Calculated properties

| Formula | Case | Functional | Remark | Result |
|---|---|---|---|---|
| an O vacancy in amorphous Ga-Zn oxide (Ga:Zn = 2:1) | 168-atom sample no. 5 | HISS + transition-state theory with r2SCAN prefactors | a learned potential made the glass; not checked against measurements; a lower path may be missing | lg(D / cm² s⁻¹) at 100 °C, Fermi level at E<sub>C</sub>, with trapping at charge 0 -36.4; lg(D / cm² s⁻¹) at 200 °C, Fermi level at E<sub>C</sub>, with trapping at charge 0 -28.9; lg(D / cm² s⁻¹) at 300 °C, Fermi level at E<sub>C</sub>, with trapping at charge 0 -24.1; lg(D / cm² s⁻¹) at 400 °C, Fermi level at E<sub>C</sub>, with trapping at charge 0 -20.7 |
| V_O in amorphous Ga-Zn-O (Ga:Zn = 5:1 at. ratio) | 174-atom supercell, sample 2 | HSE06 + transition-state theory with r2SCAN prefactors | a learned potential made the glass; not checked against measurements | lg(D / cm² s⁻¹) at 100 °C, Fermi level at E<sub>C</sub>, with trapping at charge 0 -30.7; lg(D / cm² s⁻¹) at 200 °C, Fermi level at E<sub>C</sub>, with trapping at charge 0 -24.2; lg(D / cm² s⁻¹) at 300 °C, Fermi level at E<sub>C</sub>, with trapping at charge 0 -20.0; lg(D / cm² s⁻¹) at 400 °C, Fermi level at E<sub>C</sub>, with trapping at charge 0 -17.1 |
| H interstitial in an amorphous Ga-Zn mixed oxide (Ga:Zn = 1:1 by moles of metal) | 162-atom supercell, sample 5 | DD-PBE0 + transition-state theory with r2SCAN prefactors | a learned potential made the glass; the activation energy is too high, to judge by measurements | log₁₀ D<sub>q</sub> (cm² s⁻¹), q = +1, at 100 °C -15.7; log₁₀ D<sub>q</sub> (cm² s⁻¹), q = +1, at 200 °C -12.9; log₁₀ D<sub>q</sub> (cm² s⁻¹), q = +1, at 300 °C -11.0; log₁₀ D<sub>q</sub> (cm² s⁻¹), q = +1, at 400 °C -9.7 |
| oxygen vacancy in amorphous indium–gallium–zinc oxide (In:Ga:Zn atomic ratio 2:3:1) | 174-atom supercell, sample 3 | r2SCAN + transition-state theory | a learned potential made the glass; not checked against measurements | log₁₀ D<sub>q</sub> (cm² s⁻¹), q = +2, at 100 °C -20.6; log₁₀ D<sub>q</sub> (cm² s⁻¹), q = +2, at 200 °C -16.8; log₁₀ D<sub>q</sub> (cm² s⁻¹), q = +2, at 300 °C -14.3; log₁₀ D<sub>q</sub> (cm² s⁻¹), q = +2, at 400 °C -12.6 |
| interstitial H in amorphous In-Ga-Zn oxide (In:Ga:Zn = 3:2:1) | mean over samples | HISS + transition-state theory with r2SCAN prefactors | a learned potential made the glass; the activation energy is too high, to judge by measurements | lg(D / cm² s⁻¹) at 100 °C, Fermi level at E<sub>C</sub>, with trapping at charge -1 -18.9; lg(D / cm² s⁻¹) at 200 °C, Fermi level at E<sub>C</sub>, with trapping at charge -1 -15.2; lg(D / cm² s⁻¹) at 300 °C, Fermi level at E<sub>C</sub>, with trapping at charge -1 -12.7; lg(D / cm² s⁻¹) at 400 °C, Fermi level at E<sub>C</sub>, with trapping at charge -1 -11.0 |
| V_O in amorphous Ga-Zn-O (Ga:Zn = 1:5 at. ratio) | 150-atom supercell, sample 1 | HSE06 + transition-state theory with r2SCAN prefactors | a learned potential made the glass; not checked against measurements | log₁₀ D<sub>q</sub> (cm² s⁻¹), q = +2, at 100 °C -21.5; log₁₀ D<sub>q</sub> (cm² s⁻¹), q = +2, at 200 °C -17.3; log₁₀ D<sub>q</sub> (cm² s⁻¹), q = +2, at 300 °C -14.6; log₁₀ D<sub>q</sub> (cm² s⁻¹), q = +2, at 400 °C -12.6 |
| an O vacancy in amorphous In-Zn oxide (In:Zn = 2:1) | 168-atom sample no. 7 | DD-PBE0 + transition-state theory with r2SCAN prefactors | a learned potential made the glass; not checked against measurements; corrected for the glass's own relaxation | log₁₀ D<sub>q</sub> (cm² s⁻¹), q = +2, at 100 °C -17.8; log₁₀ D<sub>q</sub> (cm² s⁻¹), q = +2, at 200 °C -14.5; log₁₀ D<sub>q</sub> (cm² s⁻¹), q = +2, at 300 °C -12.3; log₁₀ D<sub>q</sub> (cm² s⁻¹), q = +2, at 400 °C -10.7 |
| oxygen vacancy in amorphous indium–gallium–zinc oxide (In:Ga:Zn atomic ratio 2:1:1) | 171-atom supercell, sample 8 | HISS + transition-state theory with r2SCAN prefactors | a learned potential made the glass; not checked against measurements | lg(D / cm² s⁻¹) at 100 °C, Fermi level at E<sub>C</sub>, with trapping at charge 0 -23.7; lg(D / cm² s⁻¹) at 200 °C, Fermi level at E<sub>C</sub>, with trapping at charge 0 -19.1; lg(D / cm² s⁻¹) at 300 °C, Fermi level at E<sub>C</sub>, with trapping at charge 0 -16.1 |
| interstitial H in amorphous In-Ga-Zn oxide (In:Ga:Zn = 1:1:2) | 162-atom sample no. 5 | r2SCAN + transition-state theory | a learned potential made the glass; the activation energy is too high, to judge by measurements | log₁₀ D<sub>q</sub> (cm² s⁻¹), q = +1, at 100 °C -18.7; log₁₀ D<sub>q</sub> (cm² s⁻¹), q = +1, at 200 °C -15.0; log₁₀ D<sub>q</sub> (cm² s⁻¹), q = +1, at 300 °C -12.7; log₁₀ D<sub>q</sub> (cm² s⁻¹), q = +1, at 400 °C -11.0 |
| V_O in amorphous In-Zn-O (In:Zn = 1:1 at. ratio) | 162-atom supercell, sample 2 | r2SCAN + transition-state theory | a learned potential made the glass; not checked against measurements | log₁₀ D<sub>q</sub> (cm² s⁻¹), q = +2, at 100 °C -20.3; log₁₀ D<sub>q</sub> (cm² s⁻¹), q = +2, at 200 °C -16.5; log₁₀ D<sub>q</sub> (cm² s⁻¹), q = +2, at 300 °C -14.1; log₁₀ D<sub>q</sub> (cm² s⁻¹), q = +2, at 400 °C -12.4 |
| interstitial H in amorphous Ga2O3 | 180-atom sample no. 1 | DD-PBE0 + transition-state theory with r2SCAN prefactors | a learned potential made the glass; the activation energy is too high, to judge by measurements | log₁₀ D<sub>q</sub> (cm² s⁻¹), q = +1, at 100 °C -20.7; log₁₀ D<sub>q</sub> (cm² s⁻¹), q = +1, at 200 °C -16.4; log₁₀ D<sub>q</sub> (cm² s⁻¹), q = +1, at 300 °C -13.6; log₁₀ D<sub>q</sub> (cm² s⁻¹), q = +1, at 400 °C -11.6 |
| interstitial H in amorphous In-Ga-Zn oxide (In:Ga:Zn = 2:1:2) | 161-atom sample no. 3 | r2SCAN + transition-state theory | a learned potential made the glass; the activation energy is too high, to judge by measurements | log₁₀ D<sub>q</sub> (cm² s⁻¹), q = +1, at 100 °C -15.4; log₁₀ D<sub>q</sub> (cm² s⁻¹), q = +1, at 200 °C -12.7; log₁₀ D<sub>q</sub> (cm² s⁻¹), q = +1, at 300 °C -10.9; log₁₀ D<sub>q</sub> (cm² s⁻¹), q = +1, at 400 °C -9.7 |
| interstitial H in a-InGaZnO<sub>4</sub> at a reduced density of 5.53 g/cm³ | 168-atom supercell, sample 2 | r2SCAN + transition-state theory | a learned potential made the glass; the activation energy is too high, to judge by measurements | log₁₀ D<sub>q</sub> (cm² s⁻¹), q = +1, at 100 °C -19.1; log₁₀ D<sub>q</sub> (cm² s⁻¹), q = +1, at 200 °C -15.5; log₁₀ D<sub>q</sub> (cm² s⁻¹), q = +1, at 300 °C -13.1; log₁₀ D<sub>q</sub> (cm² s⁻¹), q = +1, at 400 °C -11.5 |
| H interstitial in an amorphous In-Ga mixed oxide (In:Ga = 1:5 by moles of metal) | 180-atom supercell, sample 2 | HISS + transition-state theory with r2SCAN prefactors | a learned potential made the glass; the activation energy is too high, to judge by measurements | log₁₀ D<sub>q</sub> (cm² s⁻¹), q = +1, at 100 °C -19.1; log₁₀ D<sub>q</sub> (cm² s⁻¹), q = +1, at 200 °C -15.7; log₁₀ D<sub>q</sub> (cm² s⁻¹), q = +1, at 300 °C -13.4; log₁₀ D<sub>q</sub> (cm² s⁻¹), q = +1, at 400 °C -11.8 |
| O-vacancy defect in amorphous In<sub>2</sub>O<sub>3</sub> | average of all samples | DD-PBE0 + transition-state theory with r2SCAN prefactors | a learned potential made the glass; not checked against measurements | lg(D / cm² s⁻¹) at 100 °C, Fermi level at E<sub>C</sub>, with trapping at charge 0 -16.6; lg(D / cm² s⁻¹) at 200 °C, Fermi level at E<sub>C</sub>, with trapping at charge 0 -13.4; lg(D / cm² s⁻¹) at 300 °C, Fermi level at E<sub>C</sub>, with trapping at charge 0 -11.3; lg(D / cm² s⁻¹) at 400 °C, Fermi level at E<sub>C</sub>, with trapping at charge 0 -9.8 |
| H interstitial in an amorphous In-Zn mixed oxide (In:Zn = 5:1 by moles of metal) | 174-atom supercell, sample 7 | HISS + transition-state theory with r2SCAN prefactors | a learned potential made the glass; the activation energy is too high, to judge by measurements | log₁₀ D<sub>q</sub> (cm² s⁻¹), q = +1, at 100 °C -19.1; log₁₀ D<sub>q</sub> (cm² s⁻¹), q = +1, at 200 °C -15.3; log₁₀ D<sub>q</sub> (cm² s⁻¹), q = +1, at 300 °C -12.8; log₁₀ D<sub>q</sub> (cm² s⁻¹), q = +1, at 400 °C -11.1 |